HISS predicts that a Nb6Cr7(10-11) slab (space group R-3m, no. 166) (film thickness 8.3 Å) (remark: doubtful: it includes the strain energy of another functional's geometry) has a surface energy of 3.0 J/m2.
DFT-HSE06 gives a LiZrPtGa(110) slab (space group F-43m, no. 216) (film thickness 6.7 Å) (remark: doubtful: it includes the strain energy of another functional's geometry) a surface energy of 1.8 J/m2.
r2SCAN+rVV10 gives a MgCd2ZnO4(010) slab (space group C2/m, no. 12) (film thickness 7.9 Å) (remark: doubtful: it includes the strain energy of another functional's geometry) a surface energy of 1.9 J/m2.
DFT-PBEsol predicts that a SrPdP(11-20) slab (space group P63/mmc, no. 194) (film thickness 8.2 Å) has a surface energy of 1.2 J/m2.
DFT-PBEsol gives an YCr6Ge6(10-11) slab (space group P6/mmm, no. 191) (film thickness 3.9 Å) a surface energy of 1.7 J/m2.
vdW-DF2 predicts that a PtPd2Au(11-20) slab (space group C2/m, no. 12) (film thickness 8.3 Å) (remark: doubtful: it includes the strain energy of another functional's geometry) has a surface energy of 1.1 J/m2.
DFT-HSE06 gives the (11-20) surface of NbAu2 (space group P6/mmm) (6.9 Å film) (remark: doubtful: it includes the strain energy of another functional's geometry) a surface energy of 1.9 J/m2.
EAM (force field) predicts that a TaPt(110) slab (space group P4/nmm, no. 129) (film thickness 7.1 Å) has a surface energy of 2.0 J/m2.